At the r2SCAN level, the (100) surface of CuHg2Te3 [Imm2] shows a work function of 5.3 eV.
At the r2SCAN level, the (101) face of zirconium nitride Zr4N5 [C2/m, #12] shows a work function of 2.9 eV.
According to r2SCAN, the (110) face of intermetallic TiW2Re [F-43m, #216] has a work function of 4.7 eV.
According to r2SCAN, the (010) face of ZrGe2 (zirconium digermanide) [Cmcm, #63] has a work function of 4.2 eV.
According to r2SCAN, the (121) face of intermetallic NiZn4 [I4/m, #87] (no spin) has a work function of 4.7 eV.
According to r2SCAN, the (51-1) face of intermetallic NiCu4Al5 [C2/m, #12] (no spin) has a work function of 4.7 eV.
At the r2SCAN level, the (101) surface of Ba2Au3Pb5 [Ibam] shows a work function of 3.6 eV.
At the r2SCAN level, the (210) surface of beta′-AgZn [Pm-3m] shows a work function of 4.4 eV.
According to r²SCAN+rVV10, the (021) face of intermetallic CaBi2 [Cmcm, #63] has a work function of 4.2 eV.
According to r2SCAN, the (0001) face of calcium hafnium nitride CaHf3N4 [P63/mmc, #194] has a work function of 3.4 eV.
At the r2SCAN level, the (20-21) face of intermetallic CrRu3 [P63/mmc, #194] shows a work function of 4.7 eV.
At the r²SCAN+rVV10 level, the (010) surface of Hf4In5Al [Cmmm] shows a work function of 4.2 eV.
According to r2SCAN, the (0001) face of calcium cobalt chloride Ca2Co2Cl [P63/mmc, #194] has a work function of 3.5 eV.
At the PBEsol level, the (0001) face of hafnium aluminum carbide Hf3Al4C6 [R-3m, #166] shows a work function of 4.1 eV.
According to r2SCAN, the (213) surface of LiSc4Pt3 [I4/mmm] has a work function of 3.2 eV.
At the r2SCAN level, the (210) face of niobium phosphide Nb3P [P42/n, #86] shows a work function of 3.6 eV.
According to r²SCAN+rVV10, the (001) face of yttrium scandium oxide YSc2O4 [Cmcm, #63] has a work function of 3.7 eV.
At the r2SCAN level, the (101) face of intermetallic HoPdSn [Pnma, #62] shows a work function of 3.5 eV.
At the r2SCAN level, the (01-15) surface of CePd5As [R-3] shows a work function of 4.0 eV.
According to r2SCAN, the (100) face of C2 Hf4 O1 [C2/m, #12] has a work function of 4.6 eV.
According to r2SCAN, the (111) face of intermetallic LaPd2Al2 [P4/nmm, #129] has a work function of 3.7 eV.
According to r2SCAN, the (105) face of ThCr2Si2-type BaRh2As2 has a work function of 3.0 eV.
At the r²SCAN+rVV10 level, the (130) face of scandium bismuth sulfide Sc4BiS2 [Cmcm, #63] shows a work function of 3.4 eV.
At the r²SCAN+rVV10 level, the (100) face of As1 Te5 Zr4 [C2/m, #12] shows a work function of 4.6 eV.